DFT-HSE06 run on alpha-quartz GeO2 [P3121], Al on Ge's site next to F on O's site, charge -1, spin 1/2, about C1 symmetry, nucleus: O with 2 Ge at 1.73 to 1.79 Å, 1.79 Å from the atom with the most spin, the lower in isotropic coupling's size of 2 such (remark: this charge is never the stable one) finished: isotropic ¹⁷O hyperfine coupling a = -61.2 MHz, axial ¹⁷O hyperfine coupling b (A∥ = a + 2b) = -15.0 MHz, quadrupole coupling eQVzz/h of ¹⁷O = -7.21 MHz, field-gradient asymmetry η = 0.65, net spin on the atom (in its Voronoi cell) = 0.088 electrons, net s spin on the atom (in its PAW sphere) = 0.007 electrons
PBEsol on HSE06 geometries run on beta-Ga2O3 [C2/m], Ge_Ga–O_i, charge 0, spin 1/2, on the Ga site with 4 O at a mean 1.84 Å, about C1 symmetry, nucleus: O with 1 Ge at 1.80 Å and 2 Ga at 1.92 to 1.94 Å, 2.47 Å from the atom with the most spin (remark: this charge is never the stable one) finished: isotropic ¹⁷O hyperfine coupling a = -9.87 MHz, axial ¹⁷O hyperfine coupling b (A∥ = a + 2b) = -5.68 MHz, quadrupole coupling eQVzz/h of ¹⁷O = 6.33 MHz, net spin on the atom (in its Voronoi cell) = 0.031 electrons
PBEsol on HSE06 geometries run on monoclinic HfO2 [P21/c], Se_O, charge +3, spin 1/2, on the O site with 3 Hf at a mean 2.08 Å, about C1 symmetry, nucleus: O with 4 Hf at 2.15 to 2.32 Å, 2.94 Å from the atom with the most spin (remark: this charge is never the stable one) finished: isotropic ¹⁷O hyperfine coupling a = -2.91 MHz, axial ¹⁷O hyperfine coupling b (A∥ = a + 2b) = -2.73 MHz, quadrupole coupling eQVzz/h of ¹⁷O = -0.76 MHz, net spin on the atom (in its Voronoi cell) = 0.018 electrons
DFT-HSE06 run on B4 OZn, Pd_Zn, charge +1, spin 3/2, about C3v symmetry, nucleus: O with 4 Zn at 1.95 to 1.98 Å, 4.99 Å from the atom with the most spin, mean of 6 alike finished: isotropic ¹⁷O hyperfine coupling a = -0.76 MHz, axial ¹⁷O hyperfine coupling b (A∥ = a + 2b) = -0.53 MHz, quadrupole coupling eQVzz/h of ¹⁷O = -0.27 MHz, field-gradient asymmetry η = 0.28, net spin on the atom (in its Voronoi cell) = 0.008 electrons, net p spin on the atom (in its PAW sphere) = 0.007 electrons
DFT-HSE06 run on baddeleyite (O2Zr), Tc_Zr, charge +1, spin 1, about C1 symmetry, nucleus: O with 1 Tc at 2.09 Å and 3 Zr at 2.19 to 2.34 Å, 2.09 Å from the atom with the most spin finished: isotropic ¹⁷O hyperfine coupling a = -2.34 MHz, axial ¹⁷O hyperfine coupling b (A∥ = a + 2b) = 3.27 MHz, quadrupole coupling eQVzz/h of ¹⁷O = -3.90 MHz, field-gradient asymmetry η = 0.33, net spin on the atom (in its Voronoi cell) = 0.050 electrons, net s spin on the atom (in its PAW sphere) = 0.001 electrons
r2SCAN on HSE06 geometries run on HfO4Zr [Pc], La_Zr–Ta_Hf, polar orthorhombic phase, Hf and Zr in alternate (001) planes, charge -1, spin 1/2, about C1 symmetry, nucleus: O with 1 Ta at 2.14 Å, 2 Zr at 2.14 to 2.29 Å and 1 Hf at 2.20 Å, 2.14 Å from the atom with the most spin (remark: in a test radical the isotropic part was over 25% off the all-electron value) finished: isotropic ¹⁷O hyperfine coupling a = -2.03 MHz, axial ¹⁷O hyperfine coupling b (A∥ = a + 2b) = -2.93 MHz
r2SCAN on HSE06 geometries run on θ-Al2O3, Ga_Al–V_O, charge -1, spin 1/2, on the Al site with 4 O at a mean 1.77 Å and the O site with 3 Al at a mean 1.79 Å, about C1 symmetry, nucleus: O with 3 Al at 1.75 to 1.89 Å, 1.89 Å from the atom with the most spin (remark: in a test radical the isotropic part was over 25% off the all-electron value) finished: isotropic ¹⁷O hyperfine coupling a = -57.5 MHz, axial ¹⁷O hyperfine coupling b (A∥ = a + 2b) = -6.81 MHz
DFT-HSE06 run on α-quartz O2Si, P_Si–Sn_Si, charge 0, spin 1/2, about C1 symmetry, nucleus: O with 1 P at 1.49 Å and 1 Sn at 2.17 Å, 2.17 Å from the atom with the most spin finished: isotropic ¹⁷O hyperfine coupling a = -147 MHz, axial ¹⁷O hyperfine coupling b (A∥ = a + 2b) = -19.3 MHz, quadrupole coupling eQVzz/h of ¹⁷O = -4.96 MHz, field-gradient asymmetry η = 0.59, net spin on the atom (in its Voronoi cell) = 0.137 electrons, net s spin on the atom (in its PAW sphere) = 0.016 electrons
PBEsol on HSE06 geometries run on hexagonal La2O3 [P-3m1], F on O's site next to a vacancy of O, charge -2, spin 3/2, on the O site with 6 La at a mean 2.73 Å and the O site with 4 La at a mean 2.39 Å, about Cs symmetry, nucleus: O with 4 La at 2.35 to 2.46 Å, 5.98 Å from the atom with the most spin (remark: the ground state is unsure) finished: isotropic ¹⁷O hyperfine coupling a = -1.87 MHz, axial ¹⁷O hyperfine coupling b (A∥ = a + 2b) = -0.17 MHz, quadrupole coupling eQVzz/h of ¹⁷O = -0.53 MHz, net spin on the atom (in its Voronoi cell) = 0.006 electrons
PBEsol on HSE06 geometries run on cubic In2O3, N_O–N_O, charge +2, spin 1, about C2 symmetry, nucleus: O with 4 In at 2.16 to 2.23 Å, 2.83 Å from the atom with the most spin, mean of 2 alike finished: isotropic ¹⁷O hyperfine coupling a = -7.38 MHz, axial ¹⁷O hyperfine coupling b (A∥ = a + 2b) = -1.58 MHz, quadrupole coupling eQVzz/h of ¹⁷O = 1.03 MHz, net spin on the atom (in its Voronoi cell) = 0.032 electrons
DFT-HSE06 run on cubic MgO [Fm-3m], N_O–V_Mg, charge 0, spin 1/2, about Cs symmetry, nucleus: O with 6 Mg at 1.96 to 2.16 Å, 3.24 Å from the atom with the most spin (remark: this charge is never the stable one) finished: isotropic ¹⁷O hyperfine coupling a = -3.62 MHz, axial ¹⁷O hyperfine coupling b (A∥ = a + 2b) = -2.07 MHz, quadrupole coupling eQVzz/h of ¹⁷O = -0.50 MHz, field-gradient asymmetry η = 0.30, net spin on the atom (in its Voronoi cell) = 0.011 electrons, net s spin on the atom (in its PAW sphere) = 0.001 electrons
DFT-HSE06 run on anatase O2Ti [I41/amd], Bi_Ti, charge 0, spin 1/2, about D2d symmetry, nucleus: O with 2 Ti at 1.97 to 1.99 Å and 1 Bi at 2.18 Å, 2.18 Å from the atom with the most spin, mean of 2 alike (remark: this charge is never the stable one) finished: isotropic ¹⁷O hyperfine coupling a = -25.3 MHz, axial ¹⁷O hyperfine coupling b (A∥ = a + 2b) = -18.9 MHz, quadrupole coupling eQVzz/h of ¹⁷O = 3.70 MHz, field-gradient asymmetry η = 0.47, net spin on the atom (in its Voronoi cell) = 0.114 electrons, net s spin on the atom (in its PAW sphere) = 0.004 electrons
r2SCAN on HSE06 geometries run on tetragonal O3SrTi, Cr_Ti, charge 0, spin 1, about C1 symmetry, nucleus: O with 1 Ti at 1.89 Å, 1 Cr at 1.97 Å and 2 Sr at 2.69 to 2.70 Å, 1.97 Å from the atom with the most spin (remark: some of the distortion may be the host's own; in a test radical the isotropic part was over 25% off the all-electron value) finished: isotropic ¹⁷O hyperfine coupling a = -0.76 MHz, axial ¹⁷O hyperfine coupling b (A∥ = a + 2b) = 1.11 MHz
DD-PBE0 on HSE06 geometries run on rutile O2Sn [P42/mnm], Tc_Sn, charge +2, spin 1/2, about D2h symmetry, nucleus: O with 1 Tc at 1.89 Å and 2 Sn at 2.21 Å, 1.89 Å from the atom with the most spin, mean of 2 alike finished: isotropic ¹⁷O hyperfine coupling a = 2.04 MHz, axial ¹⁷O hyperfine coupling b (A∥ = a + 2b) = 2.49 MHz, quadrupole coupling eQVzz/h of ¹⁷O = 2.78 MHz, net spin on the atom (in its Voronoi cell) = -0.021 electrons
DFT-HSE06 run on zircon-type HfO4Si, F_O–Y_Hf, charge +1, spin 1/2, about Cs symmetry, nucleus: O with 1 Si at 1.69 Å, 1 Hf at 2.27 Å and 1 Y at 2.45 Å, with the most spin finished: isotropic ¹⁷O hyperfine coupling a = -45.2 MHz, axial ¹⁷O hyperfine coupling b (A∥ = a + 2b) = -109 MHz, quadrupole coupling eQVzz/h of ¹⁷O = -11.8 MHz, field-gradient asymmetry η = 0.63, net spin on the atom (in its Voronoi cell) = 0.711 electrons, net s spin on the atom (in its PAW sphere) = 0.011 electrons
DD-PBE0 on HSE06 geometries run on zircon-type O4SiZr, F_O–H_i, charge +1, spin 1/2, about C1 symmetry, nucleus: O with 1 Si at 1.61 Å and 2 Zr at 2.21 to 2.23 Å, 2.21 Å from the atom with the most spin (remark: this charge is never the stable one) finished: isotropic ¹⁷O hyperfine coupling a = 2.39 MHz, axial ¹⁷O hyperfine coupling b (A∥ = a + 2b) = -2.05 MHz, net spin on the atom (in its Voronoi cell) = 0.039 electrons
r2SCAN on HSE06 geometries run on cubic O3Y2, F_O–V_Y, charge -1, spin 1/2, on the Y site with 6 O at a mean 2.28 Å, about C1 symmetry, nucleus: O with 4 Y at 2.26 to 2.32 Å, 2.79 Å from the atom with the most spin (remark: this charge is never the stable one; in a test radical the isotropic part was over 25% off the all-electron value) finished: isotropic ¹⁷O hyperfine coupling a = -9.94 MHz, axial ¹⁷O hyperfine coupling b (A∥ = a + 2b) = -10.3 MHz